Calculated properties

Task: estimate the PBE result for the potassium gold sulfide KAu3S2 (C2/m).
Answer: mean distance from the K site to its 12 nearest neighbours 3.665 Å